With HSE, we obtain for V_In[0] in Ca9In4N (space group P-1, No. 2) (28-atom supercell, referenced to the pure elements) (remark: doubtful: it includes the strain energy of another functional's geometry) an E_f of 1.27 eV. Calculations on neutral antisite vanadium on the Ca sublattice in Ca2O3V (space group Immm, No. 71) (36-atom supercell, referenced to the pure elements) with r²SCAN yield an E_f of 2.19 eV. Calculations on Li_i[0] in F6LiSrZn (space group P312, No. 149) (27-atom supercell, referenced to the pure elements) with HSE (remark: doubtful: it includes the strain energy of another functional's geometry) yield an E_f of -7.21 eV. With r²SCAN, we obtain for a neutral Ag vacancy in La2NiAg (space group P21/m) (32-atom cell, from the pure elements) an E_f of 0.79 eV.